First-principles data

crystal  space group  theory  remark  CBM effective mass [m₀]
Ag2 Au1 F6 K3  C2/m, no. 12  HSE06 hybrid DFT  -  1.12
Al2 Cu2 S2 Se1 Te1  P1, no. 1  HISS  -  0.27
Cd1 Cl6 Cs1 Tl1  P312, no. 149  r²SCAN+rVV10  -  1.13
Ag2 Ga1 In1 Se4  I-42m, no. 121  r2SCAN meta-GGA  doubtful: the gap is so narrow that the bands may be inverted  0.05
Ac4 Br1 Cl1 N2 O2  C222, no. 21  DFT-LDA  doubtful  0.35
NaKS  P4/nmm  r2SCAN meta-GGA  -  0.32
Ge3 Se2 Sn2 Te3  R3m, no. 160  r2SCAN meta-GGA  -  0.25
Cd2 O6 Sb1 Y1  R3, no. 146  r2SCAN meta-GGA  -  0.30
Ca4 Po3 Te1  Pm-3m, no. 221  DFT (PBEsol)  -  0.33
Ca2 Mg1 S1 Te2  Immm, no. 71  optB88-vdW  doubtful  0.46
CuGePO  R3m  HSE06 hybrid DFT  -  0.25
Ge2 Si7 Sn1  Cm, no. 8  r2SCAN meta-GGA  -  0.26